LaPdAl3 (space group I4mm), element: Pd by DFT (r2SCAN) => avg. screening shift (Pd 3d5/2) 0.79 eV
TlPd2Se3 (space group P-3m1), element: Pd by DFT (r2SCAN) => avg. screening shift (Pd 3d5/2) 0.85 eV
Pa2Pd2Bi (space group P4/mbm), element: Pd by DFT (r2SCAN) => avg. screening shift (Pd 3d5/2) 0.59 eV
ZrPdBi (space group F-43m), element: Pd by DFT (r2SCAN) => avg. screening shift (Pd 3d5/2) 0.69 eV
NdPdTl (space group P-62m) by DFT (r2SCAN) => avg. screening shift (Pd 3d5/2) 0.71 eV